First-principles data

Calculations on C14H12MnN2O6 (P2_1/c, No. 14) with r2SCAN+rVV10 yield a nearest neighbours (H–O) of 0.98 Å, a nearest neighbours (H–C) of 1.08 Å, a nearest neighbours (C–O) of 1.25 Å, a nearest neighbours (N–N) of 1.26 Å, a nearest neighbours (C–C) of 1.38 Å and a nearest neighbours (Mn–O) of 2.13 Å.
Calculations on potassium orthonitrate (Pnma, No. 62) with DFT (r2SCAN) yield a nearest neighbours (N–O) of 1.39 Å and a nearest neighbours (K–O) of 2.54 Å.